* (1 0 0)-oriented CdHgOSe surface (#29), 10.0 Å film: HSE12s+SOC (remark: doubtful: this k-mesh is coarse for a metal) ionization energy 5.9 eV
* (0 1 0)-oriented TlTaSe3 surface (#62), 3.6 Å film: PBEsol ionization energy 6.0 eV
* (0 0 1)-oriented BaTeS3 surface (#62), 11.0 Å film: PBEsol ionization energy 4.8 eV
* ZrPt4S5Se5 (#8), two-dimensional structure, 1 layer: HSE06+D3(BJ) (remark: doubtful) ionization energy 6.2 eV
* SrTeO4, (100)-oriented film, about 8 Å thick: r2SCAN ionization energy 6.7 eV
* (0 0 1)-oriented LaScO3 surface (#11), 19.2 Å film: HSE06 ionization energy 6.2 eV
* (1 0 0)-oriented RbTl2F7 surface (#65), 3.4 Å film: HSE06 ionization energy 10.1 eV
* NbSe2Cl2 (#2), two-dimensional structure, 2 layers: HSE06+D3 ionization energy 5.8 eV